DFT results

At the r²SCAN+D3(BJ) level, TiHf2TaSe8 (space group P2/m) shows a mean Hf–neighbor distance (6 nearest neighbors) of 2.643 angstrom. At the HSE06+D3 level, Zr₂HfS₃Se₃ (space group Cm) shows a mean Hf–neighbor distance (6 nearest neighbors) of 2.582 angstrom and a mean Zr–neighbor distance (6 nearest neighbors) of 2.627 angstrom. According to DFT-r2SCAN, MoHfO₅ (space group C2/c) has a mean Hf–neighbor distance (6 nearest neighbors) of 2.086 angstrom. According to DFT-r2SCAN, TiTaZrHfO₈ (space group P2) has a mean Hf–neighbor distance (6 nearest neighbors) of 2.067 angstrom and a mean Zr–neighbor distance (6 nearest neighbors) of 2.088 angstrom.